Calculated properties

Sc6V24C25 (P1, no. 1) by r2SCAN meta-GGA -> D_calc 5.21 g/cm3, energy above the convex hull of competing phases 10 meV atom⁻¹, E_coh per atom 6.59 eV/atom, D(EF) 0.37 per eV per atom
Ga8Al7SbAs16 (I-42m) by HSE06 hybrid DFT -> D_calc 4.55 g/cm3
SnWO4 (Pnma, no. 62) by r2SCAN meta-GGA -> D_calc 5.66 g/cm3, E_coh per atom 5.75 eV/atom
Sc8HfB12N2F (P-3m1, no. 164) by DFT (PBEsol) -> D_calc 4.82 g/cm3, energy above the convex hull of competing phases 25 meV atom⁻¹, D(EF) 0.29 per eV per atom
Ni2Pt2H (R-3m, no. 166) by r2SCAN meta-GGA -> D_calc 15.50 g/cm3, energy above the convex hull of competing phases 80 meV atom⁻¹, E_coh per atom 4.63 eV/atom, D(EF) 0.71 per eV per atom
MgZr4 (I4/m) by r2SCAN meta-GGA -> D_calc 5.64 g/cm3, energy above the convex hull of competing phases 66 meV atom⁻¹, E_coh per atom 4.84 eV/atom, D(EF) 0.98 per eV per atom
BaTa10Ru8 (P4/mmm) by r2SCAN meta-GGA -> D_calc 12.90 g/cm3, E_coh per atom 7.16 eV/atom, D(EF) 0.489 per eV per atom
Y3Sc3MoSb2 (P-62m, no. 189) by r2SCAN meta-GGA -> D_calc 5.40 g/cm3, energy above the convex hull of competing phases -32 meV atom⁻¹, E_coh per atom 4.61 eV/atom, D(EF) 0.50 per eV per atom
CrOF (P-3, no. 147) by r²SCAN+U+rVV10 -> D_calc 4.50 g/cm3, energy above the convex hull of competing phases 65 meV atom⁻¹
Cs3Li2Te2 (I4/mmm, no. 139) by r²SCAN+rVV10 -> D_calc 3.76 g/cm3, energy above the convex hull of competing phases 44 meV atom⁻¹, E_coh per atom 2.56 eV/atom, D(EF) 0.21 per eV per atom
Cu4WO5 (I-4, no. 82) by r²SCAN+U+rVV10 -> D_calc 6.41 g/cm3, energy above the convex hull of competing phases 131 meV atom⁻¹
IrPd2Sb2Te (Pnma, no. 62) by r2SCAN meta-GGA -> D_calc 10.38 g/cm3, energy above the convex hull of competing phases 128 meV atom⁻¹, E_coh per atom 4.12 eV/atom, D(EF) 0.52 per eV per atom
CuAlTe2 (P-42m) by r²SCAN+rVV10 -> D_calc 5.43 g/cm3, energy above the convex hull of competing phases 65 meV atom⁻¹, E_coh per atom 3.55 eV/atom; vs experiment: CuAlTe2 (chalcopyrite, I-42d): density = 5.5 g/cm³
Mg14CdPb (P-3m1, no. 164) by r2SCAN meta-GGA -> D_calc 2.97 g/cm3, energy above the convex hull of competing phases 52 meV atom⁻¹, E_coh per atom 1.74 eV/atom, D(EF) 0.41 per eV per atom
Ac2C2N (C2/m, no. 12) by r²SCAN+rVV10 -> D_calc 8.23 g/cm3, energy above the convex hull of competing phases 64 meV atom⁻¹, E_coh per atom 6.21 eV/atom, D(EF) 0.22 per eV per atom
TlBi12O20 (I23, no. 197) by r2SCAN meta-GGA -> D_calc 9.42 g/cm3, energy above the convex hull of competing phases 33 meV atom⁻¹, E_coh per atom 3.81 eV/atom, D(EF) 0.36 per eV per atom
Sr7Ge2Te3 (C2/m, no. 12) by r²SCAN+rVV10 -> D_calc 4.16 g/cm3, energy above the convex hull of competing phases 119 meV atom⁻¹, E_coh per atom 3.67 eV/atom
SrGa2O4 (Pnma, no. 62) by r2SCAN meta-GGA -> D_calc 6.28 g/cm3, energy above the convex hull of competing phases 101 meV atom⁻¹, E_coh per atom 5.05 eV/atom
CsPt4Si4 (I4/m, no. 87) by r2SCAN meta-GGA -> D_calc 9.86 g/cm3, energy above the convex hull of competing phases 82 meV atom⁻¹, E_coh per atom 5.26 eV/atom, D(EF) 0.23 per eV per atom
Au9Ti24N16 (Cm, no. 8) by r2SCAN meta-GGA -> D_calc 8.70 g/cm3, energy above the convex hull of competing phases 36 meV atom⁻¹, E_coh per atom 5.92 eV/atom, D(EF) 0.60 per eV per atom
Mo5Al13 (C2/m) by r2SCAN meta-GGA -> D_calc 5.14 g/cm3, energy above the convex hull of competing phases 18 meV atom⁻¹, E_coh per atom 4.51 eV/atom, D(EF) 0.31 per eV per atom
Nb3O7 (C2/m, no. 12) by r2SCAN meta-GGA -> D_calc 4.65 g/cm3, energy above the convex hull of competing phases 2 meV atom⁻¹, E_coh per atom 6.78 eV/atom, D(EF) 0.21 per eV per atom
Ni3Ga4Ge3 (Im-3m) by r2SCAN meta-GGA -> D_calc 7.51 g/cm3, E_coh per atom 3.79 eV/atom, D(EF) 0.511 per eV per atom
Sr5Cu2O8 (I4/mmm, no. 139) by r²SCAN+U -> D_calc 5.42 g/cm3, energy above the convex hull of competing phases 39 meV atom⁻¹
Zn2In2Al7P9 (Imm2, no. 44) by r²SCAN+rVV10 -> D_calc 3.22 g/cm3, energy above the convex hull of competing phases 75 meV atom⁻¹, E_coh per atom 3.85 eV/atom
CaMgTeSe (R3m, no. 160) by r²SCAN+rVV10 -> D_calc 4.35 g/cm3, energy above the convex hull of competing phases 61 meV atom⁻¹, E_coh per atom 3.95 eV/atom
(CH4)3(S6) (R3, no. 146) by r²SCAN+rVV10 -> D_calc 1.42 g/cm3, energy above the convex hull of competing phases 20 meV atom⁻¹, E_coh per atom 3.48 eV/atom
SrCaZn3Se5 (P2_13, no. 198) by r²SCAN+rVV10 -> D_calc 4.69 g/cm3, E_coh per atom 3.50 eV/atom
NiGeTe (P2_13, no. 198) by r2SCAN meta-GGA -> D_calc 7.72 g/cm3, energy above the convex hull of competing phases 86 meV atom⁻¹, E_coh per atom 3.72 eV/atom, D(EF) 0.27 per eV per atom
Lu6CoV5O24 (I-4, no. 82) by r²SCAN+U -> D_calc 7.12 g/cm3, energy above the convex hull of competing phases 64 meV atom⁻¹
ZrTaWC3 (C2/m, no. 12) by r2SCAN meta-GGA -> D_calc 11.99 g/cm3, energy above the convex hull of competing phases 123 meV atom⁻¹, E_coh per atom 7.94 eV/atom, D(EF) 0.26 per eV per atom
Li2ZnSiSe2S2 (Pmn2_1, no. 31) by r2SCAN meta-GGA -> D_calc 3.25 g/cm3, energy above the convex hull of competing phases 3 meV atom⁻¹, E_coh per atom 3.61 eV/atom